clean Ir(111), ordered monolayer of the phosphonic acid C6H2F5O3P (R-PO(OH)2 → RPO3H* + ½ H2, R = pentafluorophenyl), surface density 2.62 molecules per nm², 1 in each cell by r2SCAN+rVV10 on rev-vdW-DF2 geometries (remark: not checked against measurements; a thicker slab probably binds a little more strongly) -> grafting energy per molecule from the vapour onto the ungrafted surface (favourable when negative) -1.79 eV
bare rutile TiO<sub>2</sub>(110), ordered monolayer of the thiol C11H22S (R-SH → RS* + H*, R = undec-10-enyl, H* on a surface anion), surface density 3.49 molecules per nm², 2 in each cell by r2SCAN+rVV10 on rev-vdW-DF2 geometries (remark: not checked against measurements; sensitive to the slab's thickness; protons moved, so the layer isn't quite the equation's product) -> grafting energy per molecule from the vapour onto the ungrafted surface (favourable when negative) -1.78 eV
bare β-Ga<sub>2</sub>O<sub>3</sub>(010), ordered monolayer of the sulfonic acid C18H38O3S (R-SO3H → RSO3* + H*, R = octadecyl, H* on a surface anion), surface density 4.37 molecules per nm², 3 in each cell by BEEF-vdW on rev-vdW-DF2 geometries (remark: not checked against measurements; the uncoated surface has a lower, rebuilt form) -> grafting energy per molecule from the vapour onto the ungrafted surface (favourable when negative) -3.48 eV
bare tetragonal SrTiO3(001), TiO2-ended, ordered monolayer of the alcohol C18H38O (R-OH → RO* + H*, R = octadecyl, H* on a surface anion), surface density 4.95 molecules per nm², 3 in each cell by r2SCAN+rVV10 on rev-vdW-DF2 geometries (remark: not checked against measurements; protons moved, so the layer isn't quite the equation's product) -> grafting energy per molecule from the vapour onto the ungrafted surface (favourable when negative) -2.96 eV
bare AlN(10-10), ordered monolayer of the phosphonic acid C12H27O3P (R-PO(OH)2 → RPO3H* + H*, R = dodecyl, H* on a surface anion), 4.32 molecules per nm², 2 per cell by rev-vdW-DF2 (remark: not checked against measurements; protons moved, so the layer isn't quite the equation's product; the molecules pull a cation off the surface, and may etch it) -> grafting energy per molecule from the vapour onto the ungrafted surface (favourable when negative) -6.49 eV, area-normalised energy of reaction between the uncoated substrate and the vapour (negative when exothermic) -28.0 eV/nm²